With GGA-PBE, we obtain for a nanosheet of Al5InGa2Se8 a ΔE_mix vs. isostructural 2D In3GaSe4 and 2D Al3GaSe4 of -5.595 meV per atom.